## MgYGe in Cmcm
LDA results
formation energy: -0.60 eV per atom

## AgInSe<sub>2</sub> (silver indium selenide) in I4<sub>1</sub>/amd
LDA results
formation energy: -0.33 eV per atom
observed: AgInSe2 (I-42d): formation enthalpy = -241.8 kJ/mol